Simulation summary

compound & space group & theory & remark & result \\
\hline
(100)-oriented half-Heusler PbPdZr surface & F4̄3m & r²SCAN & may be polar & surface formation energy 1.59 J/m² \\
Sc₅O₇ & C2/m & r²SCAN & - & ΔEf -3.69 eV atom⁻¹ \\